{"formula": "magnesia (MgO)", "case": "complex of substitutional fluorine on the oxygen site and substitutional titanium on the magnesium site (F_{O}–Ti_{Mg}), charge +1, spin 1, about C4v symmetry, nucleus: Ti with 5 O at 2.13 to 2.16 Å and 1 F at 2.24 Å, part of the defect and with the most spin", "xc": "hybrid DFT (HSE06)", "remark": "transition-metal guests' couplings missed their lab check; much of the isotropic part may be the PAW potential's error; the orbital term is left out, and may be large", "principal ⁴⁷Ti hyperfine value (smallest in size) [MHz]": 25.8, "principal ⁴⁷Ti hyperfine value (middle in size) [MHz]": 48.4, "principal ⁴⁷Ti hyperfine value (largest in size) [MHz]": 48.4, "core-polarization part of the isotropic ⁴⁷Ti hyperfine coupling [MHz]": 50.9}